Simulation summary

As measured, As2O3 (P21/c) has a size of the birefringence of 0.14 (claudetite, greatest minus least index) and a refractive index of 1.92 (claudetite). According to r²SCAN, of the electrons alone, at long wavelengths, claudetite (arsenic trioxide) has a birefringence δ of 0.122 and a refractive index n of 1.938.

According to r²SCAN+U, of the electrons alone, at long wavelengths, brannerite-type zinc metavanadate has a birefringence δ of 0.267 and a refractive index n of 2.307.

According to r²SCAN, of the electrons alone, at long wavelengths, RbTe<sub>2</sub>O<sub>6</sub> in R-3m, No. 166 has a birefringence δ of 0.371 and a refractive index n of 2.340.

According to HSE06, of the electrons alone, at long wavelengths, TiAgLiO<sub>3</sub> in C2/c, No. 15 has a birefringence δ of 0.122 and a refractive index n of 2.337.

At the HSE06, of the electrons alone, at long wavelengths level, NbSb3O7 in P-1 shows a birefringence δ of 0.137 and a refractive index n of 2.171.

According to r²SCAN, of the electrons alone, at long wavelengths, Hf<sub>2</sub>ON<sub>2</sub> in P1, No. 1 has a birefringence δ of 0.047 and a refractive index n of 2.546.

According to HSE06, of the electrons alone, at long wavelengths, Li3AgTa2Nb2O12 in Pn-3 has a birefringence δ of 0.000 and a refractive index n of 2.259.

At the r²SCAN, of the electrons alone, at long wavelengths level, LaAlN2 in Pna21 shows a birefringence δ of 0.138 and a refractive index n of 2.515.

According to r²SCAN, of the electrons alone, at long wavelengths, Al<sub>2</sub>ScN<sub>3</sub> in Cmc2<sub>1</sub>, No. 36 has a birefringence δ of 0.062 and a refractive index n of 2.240.

According to r²SCAN, of the electrons alone, at long wavelengths, In<sub>3</sub>Mg<sub>3</sub>Pb<sub>3</sub>Na<sub>2</sub>KSe<sub>12</sub> in P2/m, No. 10 has a birefringence δ of 0.331 and a refractive index n of 2.833.

At the r²SCAN, of the electrons alone, at long wavelengths level, Ca2ScNbO6 in P21/c shows a birefringence δ of 0.021 and a refractive index n of 2.129.

According to r²SCAN, of the electrons alone, at long wavelengths, AlBO<sub>3</sub> (aluminum orthoborate) in P6<sub>3</sub>22, No. 182 has a birefringence δ of 0.031 and a refractive index n of 1.760.

According to r²SCANh, of the electrons alone, at long wavelengths, GaWN3 in Cc has a birefringence δ of 0.121 and a refractive index n of 2.217.

At the PBE0, of the electrons alone, at long wavelengths level, AcZrNbO6 in P312 shows a birefringence δ of 0.160 and a refractive index n of 1.975.

According to HSEsol, of the electrons alone, at long wavelengths, TlLuAu2Br6 in P1 has a birefringence δ of 0.165 and a refractive index n of 1.916.

According to HSE06, of the electrons alone, at long wavelengths, La<sub>5</sub>Sr<sub>3</sub>Li<sub>3</sub>O<sub>12</sub> in Pm, No. 6 has a birefringence δ of 0.043 and a refractive index n of 1.975.

At the HSEsol, of the electrons alone, at long wavelengths level, HgCsBSe<sub>3</sub> in Cmcm, No. 63 shows a birefringence δ of 0.636 and a refractive index n of 2.038.

In experiments on HfO2 (phase not stated), the refractive index is 2.08 (at 600 nm, 298 K). At the r²SCAN, of the electrons alone, at long wavelengths level, t-hafnium oxide shows a birefringence δ of 0.109 and a refractive index n of 2.175.

According to r²SCAN, of the electrons alone, at long wavelengths, SbS<sub>2</sub> in P2<sub>1</sub>/c, No. 14 has a birefringence δ of 0.194 and a refractive index n of 3.295.

At the r²SCAN, of the electrons alone, at long wavelengths level, Rh<sub>3</sub>Pa<sub>3</sub>Sb<sub>4</sub> in I-43d, No. 220 shows a birefringence δ of 0.000 and a refractive index n of 5.532.

At the r²SCAN, of the electrons alone, at long wavelengths level, MoHg<sub>3</sub>O<sub>4</sub> in P2/c, No. 13 shows a birefringence δ of 1.060 and a refractive index n of 2.937.

According to r²SCAN, of the electrons alone, at long wavelengths, HfP<sub>2</sub>O<sub>6</sub> in Pa-3, No. 205 has a birefringence δ of 0.000 and a refractive index n of 1.723.

According to HSE06+D3, of the electrons alone, at long wavelengths, CuSi<sub>2</sub>BP<sub>4</sub> in I-42m, No. 121 has a birefringence δ of 0.054 and a refractive index n of 3.231.

According to r²SCAN, of the electrons alone, at long wavelengths, Ti<sub>4</sub>La<sub>4</sub>SrO<sub>15</sub> in P-3c1, No. 165 has a birefringence δ of 0.117 and a refractive index n of 2.350.